| compound | case | method | remark | emission FWHM at 0 K for electron capture in charge state 0 [eV] |
|---|---|---|---|---|
| monoclinic HfO2 | pair made of a Ta dopant on a Hf site and a Ba dopant on a Hf site, net magnetization 1 μB (q = 0), 0 μB (q = -1), metastable geometry for q = -1 | HSE06 hybrid DFT | one charge is never the lowest (negative U); such values missed their lab check | 0.56 |